First-principles data

- interstitial H2 molecule in amorphous In-Ga-Zn oxide (In:Ga:Zn = 5:1:6), relative to H2 in the gas phase, Fermi level at the CBM, averaged over positions next to voids: HSE06 (relaxed in HSE06) (remark: a learned potential made the glass; not checked against measurements) ΔE_f of undissociated H2 in the 0 charge state 0.28 eV